HAsO3 (space group P-1, triclinic), scheme: MBD, parts: layers
functional: HSE06+MBD (on r2SCAN+D4's structures)
interlayer binding energy at the HSE06+MBD level: 43.6 meV Å⁻²